optB88-vdW//rev-vdW-DF2 run on chlorine transfer from TiNCl* to the N/Ti-terminated TiN(100) surface to give TiN* and Cl* (remark: the same calculation in rev-vdW-DF2 missed its lab check) finished: E_a from the adsorbed reactant = 1.17 eV
HSE06 on r2SCAN geometries run on amorphous mixed oxide of indium, gallium and zinc in the atomic proportions 1:2:1, O atom (bonded to 1 In, 1 Ga and 1 Zn; 3.29 Å from the defect) at an O vacancy holding one H (charge -1; as H on metal; the missing O was bonded to 1 In, 1 Ga and 1 Zn; nearest metals Ga at 1.7 Å, In at 2.1 Å, Zn at 2.5 Å, Ga at 2.9 Å and Ga at 3.1 Å) (remark: such values missed their lab check; a learned potential made the glass; it may ionize in a larger cell; metals trap two of the electrons, and in HSE06 such forms are almost never as stable as charge +1) finished: NQCC C_Q for ¹⁷O = 5.67 MHz
r2SCAN+rVV10 run on acetic acid adsorbed on amorphous SiO2 with 4.1 OH per nm², coverage 0.69 per nm², intact (remark: one small patch, and a learned potential made the glass; the surface is metastable, as it has a lower form) finished: minimum H-bond length, surface O-H···O (H···acceptor distance) = 1.74 Å, largest change in C-O bond length on adsorption = -0.032 Å, largest change in O-H bond length on adsorption = 0.018 Å, maximum adsorption-induced C–C bond length change = -0.008 Å
ωB97M-V//ωB97X-D3(BJ) run on gas-phase ligand exchange BCl3 + Al(N(CH3)2)3 → BCl2N(CH3)2 + Al(N(CH3)2)2Cl (remark: not checked against measurements) finished: H(products) − H(reactants) at 298 K = -148.7 kJ/mol, reaction Gibbs energy Δ_rG at 100 °C and 1 bar = -156.1 kJ/mol, reaction Gibbs energy Δ_rG at 200 °C and 1 bar = -158.1 kJ/mol, reaction Gibbs energy Δ_rG at 300 °C and 1 bar = -160.1 kJ/mol, reaction Gibbs energy Δ_rG at 400 °C and 1 bar = -162.0 kJ/mol
r2SCAN+rVV10 run on borosilicate glass with four B to 15 Si (modelled as Si30B8O72), one H2 molecule, at one cell's lowest site, centred 2.86 Å from the nearest atom of the undisturbed glass, closest contact H to O 2.61 Å, at rest (remark: the glass is a bond-switching model) finished: atoms-in-molecules (AIM) net molecular charge = 0.00 e, separation of the bonded atoms in the molecule = 0.746 Å, maximum host-atom displacement = 0.05 Å, glass-network distortion energy ΔE_dist = 0.00 eV
PBEsol ΔSCF on r2SCAN+rVV10 geometries run on pristine surface of amorphous InGaZnO4, surface In atom (bonded to 4 O, and to Cl of the adsorbate; 1.1 Å below the adsorbate-free surface's top heavy atom) beside intact adsorbed ZnCl2, coverage 0.86 per nm² (remark: its lab check passed, but had no case like this; one small patch, and a learned potential made the glass; its calibration, in a metal, may not carry over) finished: In 3d5/2 XPS peak position on a binding-energy scale zeroed at the adsorbate-free surface's vacuum level and calibrated with one measured line = 450.37 eV
rev-vdW-DF2 on r2SCAN+rVV10 geometries run on hydrogenated silicon nitride glass (SiN:H, H atomic fraction 20%) represented by Si44N62H26, one H2 molecule, at one cell's bottleneck, in a ring of 10 Si and 10 N atoms, centred 1.68 Å from the nearest atom of the undisturbed glass, closest contact H to H 1.94 Å (remark: not checked against measurements; the glass is a bond-switching model) finished: permeation barrier (highest point on the lowest-barrier path through the glass, relative to the free gas) = 0.54 eV, overall diffusion barrier along the optimal minimum-energy path (MEP) through the glass, referenced to the lowest-energy site = 0.71 eV
optB88-vdW//rev-vdW-DF2 run on ring opening of adsorbed cyclo[CCHCHCHCH] to CHCHCHCCH* on Ru(10-11) (remark: the same calculation in rev-vdW-DF2 missed its lab check) finished: E_a from the adsorbed reactant = 0.49 eV